First-principles data

HSE gives Ca7SnGe12O32 (Cm) a ΔEf of -2.1 eV/atom.